* the reaction MoF5* + AlH3F* → MoHF5* + AlH2F* on Mo(110): harmonic transition-state theory on r2SCAN+rVV10//rev-vdW-DF2 (remark: the same calculation in rev-vdW-DF2 missed its lab check on barriers; only an estimate, as no saddle converged; a reactant or product has no intact minimum) base-10 logarithm of the per-site reverse rate constant in s⁻¹ at 300 °C and unit coverages 2.9